formula  symmetry  system  theory  remark  result
amorphous InGaZnO4 of low density (4.75 g/cm³)  -  O atom (bonded to 1 In, 1 Ga and 1 Zn; 2.87 Å from the defect) at an O vacancy holding two H (charge 0; as two H on metals; the missing O was bonded to 2 In and 1 Ga; nearest metals Ga at 1.9 Å, In at 2.3 Å, In at 2.3 Å, In at 3.5 Å and Zn at 4.0 Å)  HSE06 on r2SCAN geometries  such values missed their lab check; a learned potential made the glass; the sign means little, as η is near 1  ¹⁷O quadrupolar coupling constant C_Q -5.00 MHz
SiO2(101) surface (α-cristobalite) bearing 4.9 OH/nm² as single silanols  -  reaction O-HfI3* + H2O → O-HfI2(OH)* + HI (co-reactant's ligand exchange; following O-H* + HfI4 → O-HfI3* + HI; the grafted Hf is bonded to one O and one OH of the surface), in-plane supercell area 1.63 nm²  r2SCAN+rVV10  this method missed its lab check on barriers  activation barrier relative to the adsorbed state 1.06 eV; E_TS − E(separated reactants) -0.10 eV; reverse reaction barrier measured from an intermediate 0.34 eV; overall reaction barrier, maximum energy rise from any state to a subsequent state, including product desorption 1.22 eV
W(110) (clean surface)  -  surface W atom (bonded to 10 W, and to 2 C of the adsorbate; 0.1 Å above the adsorbate-free surface's top heavy atom) beside reacted thiophene (split into C4H4 (on W) and S (on W)), coverage 0.88 × 10¹⁴ cm⁻²  r2SCAN on r2SCAN+rVV10 geometries  other products may be lower  ground-state partial charge on W from Bader analysis 0.25 e; Bader charge on W in the core-hole state, including the charge of the hole -0.33 e
hydrogen transfer from adsorbed SiH2F2 to the Si-terminated (10-11) surface of hexagonal MoSi2 to form adsorbed SiHF2  -  -  harmonic transition-state theory on RPBE//rev-vdW-DF2  the surface itself rearranges; a pose with a barely broken bond is lower; the saddle is mainly another motion than the bond's breaking  lg(k_rev/s⁻¹) at 300 °C, site-normalised, unit coverages 7.1
gaseous ZrF4(NHMe2)⁻  -  doublet, anion of: (dimethylamine)tetrafluorozirconium  ωB97X-D3(BJ)  the ion is at best metastable  max. bond angle F-Zr-N 163 deg
O/RuAl(110) with 8.0 O atoms nm⁻² adsorbed on the originally clean surface  -  reaction O(g) → O(surface), 1.00 nm² slab cell  r2SCAN+rVV10  this method missed its lab check; a rebuilt layer, which a real surface needn't reach; r2SCAN+rVV10's magnetism here may be an artefact  mean energy change of the reaction on going from zero to this coverage -6.59 eV
neutral Sc atom interacting with a neutral Au atom in vacuum  -  lowest-energy state found, with respect to the isolated atoms  scalar-relativistic LDA  not checked against measurements  potential energy of interaction with the atoms 2.2 Å apart -3.324 eV
gaseous SnH2Et2  -  name: diethyldihydridotin  ωB97M-V without VV10//ωB97X-D3(BJ)  -  dipole moment 0.84 D
gas-phase reaction Zr(NH2)3(NMe2) → Zr(NH2)2(NMe2) + NH2  -  -  PBE0-D3(BJ)  not checked against measurements  bond dissociation energy at 298 K (as an enthalpy) 397.8 kJ mol⁻¹; entropy of reaction at 298 K and 1 bar 150 J/(mol K)
cassiterite (SnO2)  -  interstitial O, charge +1, spin 1/2, about C1 symmetry, nucleus: Sn with 7 O at 1.94 to 2.34 Å, 2.28 Å from the atom with the most spin  DD-PBE0 on HSE06 geometries  the isotropic part lacks core polarization  ¹¹⁹Sn isotropic hyperfine parameter -7.44 MHz; ¹¹⁹Sn dipolar hyperfine coupling T (A∥ = a_iso + 2T) 0.38 MHz
thermal ALD growth of TiAl on Al-terminated γ-phase TiAl(110) by successive exposures to Ti(CH3CH(CH3)O)4, AlCl3 and then H2  -  doses: 10 Pa for 2 s then 100 Pa for 10 s then 100 Pa for 10 s, with 5 s purges  a mean-field microkinetic model on optB88-vdW//rev-vdW-DF2 (worse than guessing on published processes)  this model missed its lab check; the model has no sink for the precursor's carbon, so any that stays limits growth; saturation is unsure, as dense layers rebuild the surface; etching; that may be false, as this functional puts deposition too far uphill; the amount may depend on the film's assumed reach  net Al GPC at 400 °C -7.5 atoms/nm²; net Ti GPC at 400 °C -7.5 atoms/nm²
O vacancy close to the Si(001)/Si4O5N2 interface  -  4.7 Å into the amorphous Si4O5N2 from interface 1, total charge 0, reaction: among the atoms of Si-Si + H2O, a step that breaks O-H and forms Si-H  r2SCAN+rVV10  one path at one site in one model; a more direct path may be much lower; may include a change elsewhere in the stack; not checked against measurements  E_TS relative to neutral site + H2O(g) -0.07 eV
SiMe2(NMe2)2 adsorbed on bare α-MoO3(010)  -  adsorbed without dissociation, 0.77/nm²  rev-vdW-DF2//r2SCAN+rVV10  not checked against measurements; the gap nearly closes, so it's sensitive to the cell and method; at best metastable, as a reacted form is lower in r2SCAN+rVV10  binding energy to the surface (negative if bound) -1.02 eV
SiMe3(OH) adsorbed on bare Mo(110)  -  adsorbed without dissociation, 0.89/nm²  r2SCAN+rVV10  -  min. d(O–Mo), adsorbate O to surface Mo 2.23 Å; largest change in Si-O bond length on adsorption 0.052 Å; largest change in Si-C bond length on adsorption -0.014 Å; largest change in O-H bond length on adsorption 0.011 Å
amorphous In-Ga-Zn oxide (In:Ga:Zn = 2:1:2)  -  O atom (bonded to 1 In, 1 Ga and 1 Zn; 1.81 Å from the defect) at interstitial H (charge -1; as a hydroxyl; nearest metals Zn at 2.4 Å, Zn at 2.4 Å, Zn at 2.6 Å, In at 2.9 Å and In at 3.0 Å)  LAK on r2SCAN geometries  such values missed their lab check; a learned potential made the glass; it may ionize in a larger cell; metals trap two of the electrons, and in HSE06 such forms are almost never as stable as charge +1; includes a lasting rearrangement of the glass  ¹⁷O quadrupolar coupling constant C_Q 3.93 MHz
reaction Ru(EtCp)2(g) + 1/3 Si3H8(g) → RuSi(s) + 2 cyclo[C(CHCH3)CHCHCHCH](g) + 7/3 H2(g)  -  -  ωB97M-V with measured sublimation enthalpies and rev-vdW-DF2's formation energy of the solid  this method missed its lab check  ΔH_298K for the reaction 1.08 eV
gaseous Hf(NEtMe)2  -  name: bis(ethylmethylamido)hafnium  binary-encounter-Bethe (BEB) theory on Hartree-Fock orbitals with an ωB97M-V threshold  not checked against measurements; Hartree-Fock's electronic state may differ from DFT's  σ_max (total electron-impact ionization) 26.2 Å²; peak position of the electron-impact ionization cross section 70 eV
freestanding (001)-oriented HfO2 thin film 6 cation layers thick, cut from the ferroelectric orthorhombic Pca2_1 phase  -  polar axis ∥ c, H2O coverage of 1 per 26 Å² cell on each face, face signs from as-cut P  PBEsol on r2SCAN+rVV10 geometries  not checked against measurements; the film left that phase as it relaxed, and what it became depends on the search; sensitive to the arrangement of H  vacuum level difference between the polar faces (positive minus negative) 0.00 eV
zinc-blende BP  F-43m  substitutional Si impurity at the B site, at the chemical-potential limit giving the lowest formation energy, Δμ(Si) = -0.25 eV, Δμ(B) = -0.85 eV (elemental references)  r2SCAN with HSE06 band edges + a hydrogenic model with r2SCAN's band mass  not checked against measurements  energy of formation for net charge 0 with the electron chemical potential at the VBM 2.34 eV
Ru(0001) (clean surface)  -  C atom (bonded to 3 H and Si; one of 3 alike) of intact adsorbed SiMe3(OEt), coverage 0.99 × 10¹⁴ cm⁻²  r2SCAN ΔSCF on r2SCAN+rVV10 geometries  not checked against measurements; at best metastable, as a reacted form is lower; the hole is probably overscreened in this small cell; a charge-transfer final state, so the main line may lie higher  core-level C 1s binding-energy shift (relative to C bonded to 3 H and Si in gaseous SiMe3(OEt), after adding the adsorbate-free surface's work function) 0.43 eV; final-state (screening) part of the C 1s shift (relative to C bonded to 3 H and Si in gaseous SiMe3(OEt), after adding the adsorbate-free surface's work function) -1.26 eV
Co(0001) (clean surface)  -  C atom (bonded to H and 2 C, and to Co of the surface; one of 3 alike) of intact adsorbed benzene, coverage 1.19 × 10¹⁴ cm⁻²  r2SCAN on r2SCAN+rVV10 geometries  -  ground-state partial charge on C from Bader analysis -0.09 e; Bader charge on C in the core-hole state, including the charge of the hole -1.27 e; screening electrons gained by the adsorbate with the core hole (Bader count, which overstates charge transfer) 0.88
protolytic elimination of HI from NbI5 + CH3OH to form Nb(CH3O)I4 in the gas phase  -  -  r2SCAN-D4//ωB97X-D3(BJ)  the same calculation in ωB97M-V missed its lab check on transition metals' reaction enthalpies  Δ_rH(298 K) -53.1 kJ mol⁻¹
elementary step CH3CH2CH2C* + * → CH3CH2CHC* + H* on Pt(111)  -  -  r2SCAN+rVV10//rev-vdW-DF2  not checked against measurements  reaction energy with each species adsorbed separately -0.03 eV
Si(110) slab with a single H atom adsorbed on every top-layer atom  -  band of the Si-H stretch of SiH bonded to three Si (one mode per cell) at the reacting site before the step Si-H* + HfCl4 → Si-HfCl3* + HCl, 1.3 nm² per periodic cell  DFT (PBEsol)  -  vibrational frequency in the harmonic approximation 2085 1/cm
a-In–Ga–Zn–O with cation ratio In:Ga:Zn = 4:2:3  -  O atom (bonded to 2 In, 1 Ga and 1 Zn; to 2 In and 1 Zn without the defect; 3.60 Å from the defect) at interstitial H (charge -1; as a hydroxyl; nearest metals In at 2.3 Å, In at 2.5 Å, Zn at 2.5 Å, In at 2.6 Å and In at 2.8 Å)  HSE06 on r2SCAN geometries  such values missed their lab check; a learned potential made the glass; metals trap two of the electrons, and in HSE06 such forms are almost never as stable as charge +1  ¹⁷O quadrupolar coupling constant C_Q 2.12 MHz
Re adatom on free-standing tetravacancy graphene (missing one C and its 3 nearest neighbours)  -  as adsorbed  r2SCAN+rVV10  -  Bader charge of Re 1.27 e; shortest Re-C distance 2.05 Å
an N dangling bond (backed by three Al) near the interface of Al2O3 on Al0.25Ga0.75N(0001)  -  1.1 Å into the Al0.25Ga0.75N from interface 2, the N face, (000-1), of Al0.25Ga0.75N against Al2O3, total charge +1, reaction: among the atoms of N-H + H on an anion, a step that breaks N-H, Al-O and O-H and forms N-H and O-H  HSE06 + transition-state theory with a kT/h prefactor  one path at one site in one model; a more direct path may be much lower; not checked against measurements  log10 of the forward rate constant (s⁻¹) from the ZPE-corrected barrier at 125 °C -11.1; log10 of the forward rate constant (s⁻¹) from the ZPE-corrected barrier at 400 °C -1.1; base-10 logarithm of the reverse rate constant (s⁻¹) including zero-point energy at 125 °C 0.7; base-10 logarithm of the reverse rate constant (s⁻¹) including zero-point energy at 400 °C 5.9
gaseous HfI  -  name: hafnium monoiodide  B2GP-PLYP-D3(BJ)//ωB97X-D3(BJ)  not checked against measurements; includes a large, rough spin-orbit shift; spin-contaminated  VIE 6.79 eV; adiabatic ionization potential 6.75 eV
Bi-doped 4H-SiC (P6₃mc, 1.0×10²¹ cm⁻³, 2.08% of C sites substituted)  -  periodic supercell, dopant charge state q = 0, h site next to 4 Si, undoped r2SCAN cell parameters, site point group 3m, SOC not included  r2SCAN meta-GGA  not checked against measurements; another form is close in energy, and other methods may prefer it; the valence band edge is ill-defined  computed mean energy of the Bi p level in the gap (above the valence band edge) 0.19 eV; computed bottom of the Bi p level in the gap (above the valence band edge) -0.03 eV; computed top of the Bi p level in the gap (above the valence band edge) 0.38 eV; Bi p gap-state occupancy 100 %; share on Bi of the Bi p level in the gap 28 %
O vacancy with 2 N in place of 2 O beside it near the interface of amorphous Al2O3 on amorphous InGa3Zn2O8  -  depth in a-InGa3Zn2O8 = 0.3 Å, relative to interface 1  HSE06 hybrid DFT  one site in one model; includes a wider rearrangement of the stack; a lower structure may be missing; the defect moves or rebonds away from this site; not checked against measurements  reaction energy of passivation referenced to N2 and O2 molecules (exothermic < 0), Fermi level at amorphous InGa3Zn2O8 mid-gap 7.81 eV
gaseous MoCl(OMe)  -  name: chloro(methoxo)molybdenum  ωB97X-D3(BJ)  -  molybdenum–chlorine distance 2.291 Å; molybdenum–oxygen distance 1.877 Å; bond angle ∠(Cl–Mo–O) 135 deg
hydroxylated monoclinic ZrO2(-111), with 4.5 bridging OH per nm²  -  reaction O-[C3H9Si]* + HfCl4 → O-HfCl3* + [C3H9Si]Cl at a full inhibitor layer of (dimethylamino)trimethylsilane (bound by SiMe3(NMe2) + H* → SiC3H9* + C2H7N; 3.0 per nm²), 1.33 nm² cell  rev-vdW-DF2//r2SCAN+rVV10  not checked against measurements  ΔE_r for forming the adsorbed products from the non-interacting reactants -0.34 eV; overall reaction energy, separated reactants to separated products -0.79 eV